Calculated properties

At the HSE06 level, LaMoO4Br [Pc] shows a theoretical least direct gap of 3.11 eV.
At the r²SCAN level, PtCoMn [Imm2, No. 44] shows a volume of 13.7 Å³ per atom.